Crystal, System, Functional, Remark, "Change in ionization potential relative to the bare film (from the bulk VBM, averaged over both surfaces) [eV]"
"free-standing HfO2 slab (parent phase: monoclinic P21/c, orientation: (-111), cation layers: 6)", with 2 adsorbed H2O per face in a 44 Å² surface unit cell, one-shot HSE06 on r2SCAN+rVV10 orbitals and geometries, not checked against measurements; sensitive to the arrangement of H, -0.78